AgAu4Sn in No. 5; r2SCAN meta-GGA; density 15.29 g/cm³; energy above competing phases 46 meV/atom; cohesive energy 3.34 eV/atom; states at Fermi level 0.28 per eV per atom
ordered ThSb0.5P0.5 in No. 166; r2SCAN meta-GGA; density 8.93 g/cm³; energy above competing phases -10 meV/atom; cohesive energy 5.88 eV/atom; states at Fermi level 0.36 per eV per atom
In2Te5 in No. 63, NSP calculation; r²SCAN+rVV10; density 6.40 g/cm³; cohesive energy 2.69 eV/atom; states at Fermi level 0.412 per eV per atom
Er2Mo2C3 in No. 12; r2SCAN meta-GGA; density 9.24 g/cm³; energy above competing phases -59 meV/atom; states at Fermi level 0.22 per eV per atom
Sm5Tl2 in No. 72; r2SCAN meta-GGA; density 8.98 g/cm³; states at Fermi level 0.89 per eV per atom
Li2Ni3AlO6 in No. 5; r²SCAN+U; density 5.06 g/cm³; energy above competing phases 10 meV/atom
rutile TiO2 in P42/mnm; r²SCAN+rVV10; density 4.28 g/cm³; energy above competing phases 9 meV/atom; cohesive energy 6.91 eV/atom [observed: density 4.26 g/cm³ (rutile, specific gravity), cohesive energy 6.5805 eV per atom (rutile, 0 K)]
Zn3Se2S in No. 9; r2SCAN meta-GGA; density 4.94 g/cm³; energy above competing phases 5 meV/atom; cohesive energy 2.95 eV/atom
Ni13In9 in No. 12; r2SCAN meta-GGA; density 9.35 g/cm³; energy above competing phases 56 meV/atom; cohesive energy 3.86 eV/atom; states at Fermi level 0.52 per eV per atom
Zn2Zr3O8 in P63mc; r2SCAN meta-GGA; density 5.42 g/cm³; energy above competing phases 169 meV/atom; cohesive energy 6.21 eV/atom
Ir3InGa2 in P4/mmm; r2SCAN meta-GGA; density 15.51 g/cm³; energy above competing phases 14 meV/atom; cohesive energy 5.27 eV/atom; states at Fermi level 0.29 per eV per atom
ordered SrTe0.5S0.5 in No. 166; r²SCAN+rVV10; density 4.37 g/cm³; energy above competing phases 42 meV/atom; cohesive energy 4.59 eV/atom
Fe2Co2Ge in No. 166; r2SCAN meta-GGA; density 8.73 g/cm³; energy above competing phases 11 meV/atom; cohesive energy 4.70 eV/atom; states at Fermi level 0.28 per eV per atom
Sr2CrO4 in No. 139; r²SCAN+U; density 5.31 g/cm³; energy above competing phases -16 meV/atom
Ni7SnGe12O32 in No. 8; r²SCAN+U; density 5.79 g/cm³; energy above competing phases 121 meV/atom
MgV4O9 in P4/n; r²SCAN+U; density 3.84 g/cm³; energy above competing phases 57 meV/atom